Simulation summary

formula	system	theory	remark	soft TO mode frequency for E ∥ a [cm⁻¹]	b-axis soft-mode frequency [cm⁻¹]	frequency of the c-polarised soft phonon [cm⁻¹]	a-axis soft-mode contribution normalized to the a-axis ionic dielectric constant	Δε_soft/ε_ion along b	fractional soft-mode contribution to ε_ion along c
Ruddlesden-Popper Ca2TiO4	stress-free, space group Pbca, the ideal Ruddlesden-Popper cell's axes a ≤ b	r2SCAN+rVV10	this method missed its lab check	116	116	268	0.38	0.38	0.11
perovskite phase of LaAlO3	(110) film at -2% biaxial strain, space group Imma, pseudocubic axes a ≤ b	PBEsol	the same calculation in r2SCAN+rVV10 missed its lab check; r2SCAN+rVV10 missed a lab check of how strain shifts anatase's soft mode	192	192	191	0.37	0.36	0.76